Q: What does PET-OMAD-S (machine-learned potential) give for trigonal Sr<sub>2</sub>CaMg<sub>6</sub>N<sub>6</sub> (space group #162)?
A: The shear modulus (VRH average) is 74.85 GPa, the Young's modulus (Voigt–Reuss–Hill average) is 178.5 GPa, the highest Gamma-point phonon wavenumber of the calculated cell is 509.4 cm-1, the energy of mixing ΔE<sub>mix</sub> (reference states: SrMg<sub>2</sub>N<sub>2</sub> and CaMg<sub>2</sub>N<sub>2</sub>, both in space group P-3m1) is 7.438 meV per atom, the VRH Poisson's ratio is 0.192 and the longitudinal wave velocity of the polycrystalline aggregate is 7.435 km s⁻¹.

Task: estimate the PET-MAD-S 1.6 (machine-learned potential) result for rhombohedral ordered Sn<sub>0.375</sub>Si<sub>0.625</sub> (space group #160).
Answer: shear modulus (VRH average) 32.43 GPa, Young's modulus (Voigt–Reuss–Hill average) 83.04 GPa, C11 105.0 GPa, C12 40.73 GPa, C13 36.38 GPa and C33 131.9 GPa

Task: estimate the PET-MAD-S 1.6 (machine-learned potential) result for NaSrScF6 (space group P312).
Answer: shear modulus (VRH average) 23.10 GPa, Young's modulus (Voigt–Reuss–Hill average) 60.74 GPa, C11 86.11 GPa, C12 45.60 GPa, C13 43.87 GPa and C33 61.52 GPa

Q: What does PET-MAD-S 1.6 (machine-learned potential) give for tetragonal Y<sub>3</sub>Au<sub>2</sub>Si (space group #123)?
A: The shear modulus (VRH average) is 22.91 GPa, the Young's modulus (Voigt–Reuss–Hill average) is 62.48 GPa, the C11 is 97.01 GPa, the C12 is 68.02 GPa, the C13 is 60.87 GPa and the C33 is 114.9 GPa.

Q: What does MACE-MPA-0 (machine-learned potential) give for orthorhombic CaSnSb<sub>2</sub>O<sub>8</sub> (space group #65)?
A: The shear modulus (VRH average) is 74.42 GPa, the Young's modulus (Voigt–Reuss–Hill average) is 190.5 GPa, the VRH Poisson's ratio is 0.280, the longitudinal wave velocity of the polycrystalline aggregate is 6.540 km s⁻¹, the transverse elastic wave velocity in the polycrystal is 3.616 km s⁻¹ and the θ<sub>D</sub> from the mean sound velocity is 511.5 K.

Q: What does MACE-MPA-0 (machine-learned potential) give for rhombohedral HgZn<sub>4</sub>S<sub>2</sub>Se<sub>3</sub> (space group #160)?
A: The shear modulus (VRH average) is 23.67 GPa, the Young's modulus (Voigt–Reuss–Hill average) is 62.32 GPa, the C11 is 93.88 GPa, the C12 is 39.43 GPa, the C13 is 33.15 GPa and the C33 is 110.2 GPa.

Task: estimate the PET-OMat-S (machine-learned potential) result for rhombohedral TlAlNAs (space group #160).
Answer: shear modulus (VRH average) 15.43 GPa, Young's modulus (Voigt–Reuss–Hill average) 42.71 GPa, C11 96.97 GPa, C12 58.24 GPa, C13 35.39 GPa and C33 100.7 GPa

Q: What does PET-MAD-S 1.6 (machine-learned potential) give for rhombohedral Cu<sub>2</sub>Te<sub>2</sub>Se (space group #166)?
A: The shear modulus (VRH average) is 7.24 GPa, the Young's modulus (Voigt–Reuss–Hill average) is 20.93 GPa, the VRH Poisson's ratio is 0.445, the longitudinal wave velocity of the polycrystalline aggregate is 3.271 km s⁻¹, the transverse elastic wave velocity in the polycrystal is 1.028 km s⁻¹ and the θ<sub>D</sub> from the mean sound velocity is 123.8 K.

Task: estimate the PET-OMat-S (machine-learned potential) result for rhombohedral NaSbTe<sub>2</sub> (space group #160).
Answer: shear modulus (VRH average) 11.66 GPa, Young's modulus (Voigt–Reuss–Hill average) 30.94 GPa, C11 52.42 GPa, C12 20.02 GPa, C13 17.33 GPa and C33 53.12 GPa

Q: What does PET-OMat-S (machine-learned potential) give for triclinic Na<sub>2</sub>TlBiI<sub>3</sub>Br<sub>3</sub> (space group #1)?
A: The shear modulus (VRH average) is 3.04 GPa, the Young's modulus (Voigt–Reuss–Hill average) is 8.35 GPa, the highest Gamma-point phonon wavenumber of the calculated cell is 140.9 cm-1, the energy of mixing ΔE<sub>mix</sub> (reference states: Na<sub>2</sub>TlBiI<sub>6</sub> and Na<sub>2</sub>TlBiBr<sub>6</sub>, both in space group R3) is 10.18 meV per atom, the VRH Poisson's ratio is 0.375 and the longitudinal wave velocity of the polycrystalline aggregate is 1.837 km s⁻¹.

Q: What does PET-OMat-S+D3(BJ) (machine-learned potential) give for rhombohedral BaCaPBr (space group #160)?
A: The shear modulus (VRH average) is 18.84 GPa, the Young's modulus (Voigt–Reuss–Hill average) is 47.41 GPa, the C11 is 61.13 GPa, the C12 is 19.89 GPa, the C13 is 20.97 GPa and the C33 is 49.42 GPa.

Q: What does SevenNet-l3i5 (machine-learned potential) give for tetragonal Ta<sub>3</sub>Nb<sub>2</sub>Au (space group #123) (remark: doubtful: it relaxed to a cell whose proportions differ from the given one's by over 8%)?
A: The shear modulus (VRH average) is 31.60 GPa, the Young's modulus (Voigt–Reuss–Hill average) is 89.78 GPa, the C11 is 226.6 GPa, the C12 is 165.6 GPa, the C13 is 174.6 GPa and the C33 is 214.1 GPa.

Q: What does MACE-MPA-0 (machine-learned potential) give for MgGa2SnO6 (space group R3)?
A: The shear modulus (VRH average) is 75.49 GPa, the Young's modulus (Voigt–Reuss–Hill average) is 196.7 GPa, the C11 is 297.1 GPa, the C12 is 135.8 GPa, the C13 is 95.02 GPa and the C33 is 262.9 GPa.

Task: estimate the PET-OMat-S (machine-learned potential) result for rhombohedral Hf<sub>2</sub>Cr<sub>3</sub>Pt (space group #166).
Answer: shear modulus (VRH average) 76.11 GPa, Young's modulus (Voigt–Reuss–Hill average) 199.4 GPa, C11 272.5 GPa, C12 147.9 GPa, C13 111.8 GPa and C33 289.9 GPa

Task: estimate the PET-OMat-S+D3(BJ) (machine-learned potential) result for HfSn2GeO8 (space group Imm2).
Answer: shear modulus (VRH average) 90.02 GPa, Young's modulus (Voigt–Reuss–Hill average) 234.0 GPa, VRH Poisson's ratio 0.299, longitudinal wave velocity of the polycrystalline aggregate 6.581 km s⁻¹, transverse elastic wave velocity in the polycrystal 3.521 km s⁻¹ and θ<sub>D</sub> from the mean sound velocity 515.0 K

Task: estimate the MACE-MPA-0 (machine-learned potential) result for trigonal Sc<sub>2</sub>NiGa<sub>3</sub> (space group #156).
Answer: shear modulus (VRH average) 49.27 GPa, Young's modulus (Voigt–Reuss–Hill average) 123.4 GPa, C11 166.6 GPa, C12 63.46 GPa, C13 55.52 GPa and C33 96.54 GPa

Q: What does PET-OMat-S (machine-learned potential) give for hexagonal Y<sub>3</sub>RhAl<sub>3</sub>Ge<sub>2</sub> (space group #189)?
A: The shear modulus (VRH average) is 59.35 GPa, the Young's modulus (Voigt–Reuss–Hill average) is 145.7 GPa, the C11 is 144.8 GPa, the C12 is 48.26 GPa, the C13 is 62.87 GPa and the C33 is 168.8 GPa.

Task: estimate the MACE-MPA-0 (machine-learned potential) result for tetragonal Sr<sub>2</sub>CaInN (space group #123).
Answer: shear modulus (VRH average) 23.44 GPa, Young's modulus (Voigt–Reuss–Hill average) 58.78 GPa, C11 65.66 GPa, C12 27.22 GPa, C13 27.14 GPa and C33 64.09 GPa

Task: estimate the MACE-MPA-0 (machine-learned potential) result for tetragonal Ti<sub>6</sub>In<sub>2</sub>N (space group #123).
Answer: shear modulus (VRH average) 54.47 GPa, Young's modulus (Voigt–Reuss–Hill average) 140.2 GPa, C11 157.5 GPa, C12 84.73 GPa, C13 93.41 GPa and C33 131.3 GPa

Q: What does DFT (PBEsol) give for orthorhombic BaSr<sub>5</sub>Si<sub>2</sub>O<sub>10</sub> (space group #42)?
A: The shear modulus (VRH average) is 36.13 GPa, the Young's modulus (Voigt–Reuss–Hill average) is 93.67 GPa, the highest Gamma-point phonon wavenumber of the calculated cell is 916.0 cm-1, the energy of mixing ΔE<sub>mix</sub> (reference states: Ba<sub>3</sub>SiO<sub>5</sub> and Sr<sub>3</sub>SiO<sub>5</sub>, both in space group I4/mcm) is 20.64 meV per atom, the VRH Poisson's ratio is 0.296 and the longitudinal wave velocity of the polycrystalline aggregate is 4.974 km s⁻¹.

Q: What does PET-OMat-S (machine-learned potential) give for In4GaN5 (space group I-4)?
A: The shear modulus (VRH average) is 63.26 GPa, the Young's modulus (Voigt–Reuss–Hill average) is 162.7 GPa, the C11 is 194.8 GPa, the C12 is 82.69 GPa, the C13 is 101.9 GPa and the C33 is 177.4 GPa.

Q: What does PET-OMat-S (machine-learned potential) give for tetragonal Cs<sub>2</sub>TeCl<sub>4</sub>Br<sub>2</sub> (space group #139)?
A: The shear modulus (VRH average) is 4.80 GPa, the Young's modulus (Voigt–Reuss–Hill average) is 11.95 GPa, the C11 is 13.94 GPa, the C12 is 4.44 GPa, the C13 is 5.25 GPa and the C33 is 12.64 GPa.

Q: What does rVV10 give for monoclinic CoAsO<sub>4</sub> (space group #12)?
A: The shear modulus (VRH average) is 52.88 GPa, the Young's modulus (Voigt–Reuss–Hill average) is 129.9 GPa and the VRH Poisson's ratio is 0.228.

Task: estimate the PET-OMat-S (machine-learned potential) result for KTlGeCl6 (space group F-43m).
Answer: shear modulus (VRH average) 4.68 GPa, Young's modulus (Voigt–Reuss–Hill average) 12.30 GPa, C11 15.67 GPa, C12 8.69 GPa, C44 5.70 GPa and VRH Poisson's ratio 0.314